Calculated properties

DFT-PBEsol gives TlY3Mg2 (P-3m1, No. 164) a lowest ω_opt(Γ) (< 0 if imaginary) of 57.48 cm⁻¹.